Simulation summary

r2SCAN+rVV10 run on cadmium tin phosphide (CdSnP2) (R3m, No. 160), (01-18) slab finished: surface energy = 0.72 J/m2
r2SCAN+rVV10 run on (N2O)(SO2F2)3 (P1), (10-2) surface finished: surface energy = 0.10 J/m2
DFT (r2SCAN) run on Hf3WC4(20-23) surface (P63/mmc, No. 194) (remark: perhaps lowered by a distortion) finished: surface energy = 3.00 J/m2
DFT (PBEsol) run on CaCu3Ga (I4mm), (105) surface finished: surface energy = 1.06 J/m2